Simulation summary

| Crystal | Symmetry | System | Theory | Remark | Result |
|---|---|---|---|---|---|
| β-silicon nitride | - | B–O defect pair (B_Si–O_N), charge 0, on the N site with 3 Si at 1.73 Å, atom: B with 3 N at 1.47 to 1.51 Å, part of the defect | r²SCAN ΔSCF | such values missed their lab check, which had only other elements | B 1s XPS chemical shift vs. B on the Si site (q = -1) 0.60 eV; initial-state contribution to the B 1s core-level shift relative to substitutional B on the Si site in charge state -1 0.56 eV; final-state component of the B 1s CLS (vs. B_Si with q = -1) 0.04 eV |
| (101) surface of α-cristobalite SiO2 with a single-silanol density of 4.9 nm⁻² | - | B atom (in BCl3HHfO2; bonded to 2 O, and to O of the surface) of the adsorbed product of the step B-O-H* + HfCl4 → B-O-HfCl3* + HCl (earlier: BCl3 binds at O-H and loses Cl as HCl, then H2O replaces the grafted group's Cl with OH, releasing HCl (twice)), 0.61 nm⁻² coverage | HSE06 ΔSCF on r²SCAN+rVV10 geometries | not checked against measurements; the product may have lower forms | ΔEB(B 1s) relative to B bound to 3 Cl in BCl3(g) -1.19 eV |
| 4H-SiC | P63mc | B on C's site next to interstitial O, 4H polytype, charge +1, on the C site with 4 Si at 1.89 Å, atom: B with 1 O at 1.38 Å and 2 Si at 1.89 Å, part of the defect | HSE06 ΔSCF on r²SCAN geometries | such values missed their lab check, which had only other elements | B 1s XPS chemical shift vs. B on the Si site (q = -1) 0.76 eV |
| clean (-111)-oriented monoclinic HfO2 surface | - | B atom (in B2H6; bonded to 4 H, and to Hf of the surface) of reacted B2H6 (rearranged), 0.76 nm⁻² coverage | r²SCAN ΔSCF on r²SCAN+rVV10 geometries | not checked against measurements; other products may be lower | B 1s CLS vs. the B site with 4 H and one B as bonded neighbors in gas-phase B2H6 -3.22 eV; B 1s BE shift due to initial-state effects (ref. B bound to 4 H and B in B2H6 vapour) -1.05 eV; relaxation contribution to the B 1s chemical shift, referenced to boron bonded to 4 H and one B in the free B2H6 molecule -2.17 eV |
| hydroxylated α-Al2O3(0001) termination with 15.3 μ-OH/nm² | - | B atom (bonded to 3 C, and to O of the surface) of intact adsorbed BMe3, 0.73 nm⁻² coverage | PBEsol ΔSCF on r²SCAN+rVV10 geometries | not checked against measurements | core-level B 1s binding-energy shift (relative to B bonded to 3 C in gaseous BMe3) -2.45 eV |
| wurtzite GaN | P63mc | B on Ga's site next to Mg on Ga's site, charge -1, atom: B with 4 N at 1.59 to 1.70 Å, part of the defect | HSE06 ΔSCF on r²SCAN geometries | such values missed their lab check, which had only other elements | B 1s XPS chemical shift vs. B on the Ga site (q = 0) -0.51 eV |
| BN | F-43m | vacancy of B next to interstitial H, charge -2, atom: B with 4 N at 1.48 to 1.61 Å, 2.5 Å from the defect | PBEsol ΔSCF on r²SCAN geometries | such values missed their lab check, which had only other elements | B 1s core-level shift relative to the perfect crystal -1.70 eV |
| h-BN on monolayer WSe2 | - | B atom (bonded to 3 N at 1.44 Å; 5.1 Å into the h-BN from the interface) in a stack | PBEsol ΔSCF on HSE06+D3(BJ) geometries | atoms' shifts narrowly missed their lab check; one small model of the interface | core-level B 1s binding-energy shift (relative to the mean line inside the h-BN) 0.00 eV; initial-state part of the B 1s shift (relative to the mean line inside the h-BN) 0.00 eV; final-state (screening) part of the B 1s shift (relative to the mean line inside the h-BN) 0.00 eV |
| clean RuAl(110) surface | - | B atom (bonded to 3 Cl) of intact adsorbed BCl3, 1.00 nm⁻² coverage | PBEsol ΔSCF on r²SCAN+rVV10 geometries | not checked against measurements; at best metastable, as a reacted form is lower | ΔEB(B 1s) relative to B bound to 3 Cl in BCl3(g), with the adsorbate-free work function φ added to the Fermi-referenced EB -3.46 eV |
| bare Ru(0001) | - | B atom (bonded to 3 Cl, and to 3 Ru of the surface) of intact adsorbed BCl3, coverage 0.99 per nm² | r²SCAN ΔSCF on r²SCAN+rVV10 geometries | not checked against measurements; at best metastable, as a reacted form is lower | ΔEB(B 1s) relative to B bound to 3 Cl in BCl3(g), with the adsorbate-free work function φ added to the Fermi-referenced EB -3.17 eV; B 1s BE shift due to initial-state effects, relative to B with bonds to 3 Cl in BCl3 vapor, with the adsorbate-free surface's WF added 0.07 eV; screening contribution to the B 1s binding energy shift with respect to B bound to 3 Cl in gaseous BCl3, with the work function of the adsorbate-free surface added -3.24 eV |
| clean Mo(110) surface | - | B atom (in BH2; bonded to 2 H, and to 4 Mo of the surface) of the adsorbed product of the step BH3 → BH2* + H*, 0.89 nm⁻² coverage | RPBE ΔSCF on r²SCAN+rVV10 geometries | not checked against measurements; the product may have lower forms | ΔEB(B 1s) relative to B bound to 3 H in BH3(g), with the adsorbate-free work function φ added to the Fermi-referenced EB -5.25 eV |
| zinc-blende Si0.5Ge0.5 | - | B at the Si position, an ordered alloy, charge -1, atom: B with 4 Ge at 2.14 to 2.15 Å, part of the defect | HSE06 ΔSCF on r²SCAN geometries | such values missed their lab check, which had only other elements; metastable, as the same atoms form a lower defect; one k-point can split like atoms by about 0.3 eV | B 1s XPS chemical shift vs. B on the Ge site (q = -1) 0.41 eV |
| wurtzite aluminum nitride | - | B–vacancy defect pair (B_Al–V_N), charge +3, atom: B with 3 N at 1.52 to 1.53 Å, part of the defect | r²SCAN ΔSCF | such values missed their lab check, which had only other elements | B 1s XPS chemical shift vs. B on the Al site (q = 0) 1.39 eV; initial-state contribution to the B 1s core-level shift relative to substitutional B on the Al site in charge state 0 1.17 eV; final-state component of the B 1s CLS (vs. B_Al with q = 0) 0.22 eV |
| diamond cubic silicon | Fd-3m | B–Ge defect pair (B_Si–Ge_Si), charge -1, atom: B with 3 Si at 2.07 Å and 1 Ge at 2.15 Å, part of the defect | PBEsol ΔSCF on r²SCAN geometries | such values missed their lab check, which had only other elements; one k-point can split like atoms by about 0.3 eV | B 1s XPS chemical shift vs. B on the Si site (q = -1) 0.08 eV |
| clean NiAl(110) surface | - | B atom (in B2H5; bonded to 3 H and B, and to Ni and Al of the surface) of reacted B2H6 (split into B2H5 (on Al and Ni) and H (on Ni)), 1.08 nm⁻² coverage | PBEsol ΔSCF on r²SCAN+rVV10 geometries | not checked against measurements; other products may be lower | chemical shift of the boron 1s binding energy relative to B with 4 H and one B as neighbours in B2H6 vapour after adding the work function of the surface without adsorbate -3.16 eV |
| amorphous InGaZnO4 bearing 6.9 OH groups per square nanometer | - | B atom (bonded to 3 Cl, and to O of the surface) of intact adsorbed BCl3, 0.86 nm⁻² coverage | PBEsol ΔSCF on r²SCAN+rVV10 geometries | not checked against measurements; one small patch, and a learned potential made the glass; the surface is metastable, as it has a lower form; a bond of the surface opens | ΔEB(B 1s) relative to B bound to 3 Cl in BCl3(g) -2.53 eV |
| cubic BAs | F-43m | C on As's site, charge -1, atom: B with 1 C at 1.73 Å and 3 As at 2.14 Å, 1.7 Å from the defect | HSE06 ΔSCF on r²SCAN geometries | such values missed their lab check, which had only other elements | B 1s core-level shift relative to the perfect crystal -0.11 eV |